First-principles data

Crystal	Case	Method	Result
layered hexagonal (held flat) AlN with Li on 4.17% of the cation sites and Hf on 8.33% of the cation sites	stress-free, one quasi-random Al42Hf4Li2N48 cell	r2SCAN+rVV10	average effective coordination number of Al 4.6; mean Al bond length 1.952 Å; average effective coordination number of Hf 4.8; mean Hf bond length 2.072 Å; average effective coordination number of Li 4.7; mean Li bond length 2.076 Å
Al-substituted Pbca Hf0.75Zr0.25O2 (antipolar orthorhombic), Al/(all cations) = 6.25%, compensating O vacancy site fraction = 1.56%	fully relaxed, single Hf23Zr7Al2O63 SQS	r2SCAN+rVV10	average effective coordination number of Al 4.8; mean Al bond length 1.909 Å; average effective coordination number of Hf 6.8; mean Hf bond length 2.131 Å; average effective coordination number of Zr 6.5; mean Zr bond length 2.133 Å
aluminum and tungsten co-doped o-HfO2 (Pbcn), dopant contents 6.25% Al and 3.12% W of cation sites	fully relaxed, single Hf29Al2WO64 SQS	r2SCAN+rVV10	average effective coordination number of Al 5.9; mean Al bond length 1.955 Å; average effective coordination number of Hf 5.8; mean Hf bond length 2.077 Å; average effective coordination number of W 5.7; mean W bond length 1.909 Å
layered hexagonal (held flat) AlN with Ca on 8.33% of the cation sites and Ti on 8.33% of the cation sites	clamped to the wurtzite phase's (0001) plane at -1% biaxial strain, one quasi-random Al40Ca4Ti4N48 cell	r2SCAN+rVV10	average effective coordination number of Al 3.3; mean Al bond length 1.811 Å; average effective coordination number of Ca 4.4; mean Ca bond length 2.128 Å; average effective coordination number of Ti 4.0; mean Ti bond length 1.901 Å
zinc blende AlN with Be on 4.17% of the cation sites and Sn on 4.17% of the cation sites	stress-free, one quasi-random Al44Be2Sn2N48 cell	r2SCAN+rVV10	average effective coordination number of Al 4.0; mean Al bond length 1.890 Å; average effective coordination number of Sn 4.0; mean Sn bond length 2.039 Å; average effective coordination number of Be 3.9; mean Be bond length 1.833 Å
zincblende Al0.67Sc0.33N with 4.17% of the cations replaced by Si and 4.17% of the anions by C	fully relaxed, single Al30Sc16Si2C2N46 SQS	r2SCAN+rVV10	average effective coordination number of Al 4.0; mean Al bond length 1.915 Å; average effective coordination number of Sc 4.0; mean Sc bond length 2.074 Å; average effective coordination number of Si 4.0; mean Si bond length 1.815 Å
layered hexagonal (held flat) Al0.75Sc0.25N with Zr on 6.25% of the cation sites and compensating vacancies on 2.08% of the cation sites	clamped to the wurtzite phase's (0001) plane at +1% biaxial strain, one quasi-random Al32Sc12Zr3N48 cell	r2SCAN+rVV10	average effective coordination number of Al 3.8; mean Al bond length 1.890 Å; average effective coordination number of Sc 4.5; mean Sc bond length 2.067 Å; average effective coordination number of Zr 4.6; mean Zr bond length 2.065 Å
antipolar orthorhombic (Pbca) Hf0.5Zr0.5O2 with Al on 6.25% of the cation sites and compensating vacancies on 1.56% of the O sites	clamped to the polar phase's (001) plane at +1% biaxial strain, in its own lowest orientation, one quasi-random Hf15Zr15Al2O63 cell	r2SCAN+rVV10	average effective coordination number of Al 4.8; mean Al bond length 1.912 Å; average effective coordination number of Hf 6.8; mean Hf bond length 2.138 Å; average effective coordination number of Zr 6.6; mean Zr bond length 2.147 Å
rocksalt Al0.67Sc0.33N co-doped with 8.33% Si on the cation sublattice and 8.33% C on the anion sublattice	fully relaxed, single Al28Sc16Si4C4N44 SQS	r2SCAN+rVV10	average effective coordination number of Al 5.7; mean Al bond length 2.062 Å; average effective coordination number of Sc 5.8; mean Sc bond length 2.176 Å; average effective coordination number of Si 4.4; mean Si bond length 1.891 Å
rock salt AlN with Ca on 6.25% of the cation sites and compensating vacancies on 2.08% of the N sites	stress-free, one quasi-random Al45Ca3N47 cell	r2SCAN+rVV10	average effective coordination number of Al 5.7; mean Al bond length 2.025 Å; average effective coordination number of Ca 6.0; mean Ca bond length 2.233 Å; average effective coordination number of N 5.7; mean N bond length 2.031 Å
AlN in the flat-layer P6_3/mmc-type hexagonal structure (planarity imposed), 33.3% of cation sites occupied by Y	epitaxially strained to the (0001) plane of the wurtzite phase at -1% biaxial strain, single Al32Y16N48 SQS	r2SCAN+rVV10	average effective coordination number of Al 3.4; mean Al bond length 1.842 Å; average effective coordination number of Y 4.1; mean Y bond length 2.184 Å; average effective coordination number of N 2.8; mean N bond length 1.878 Å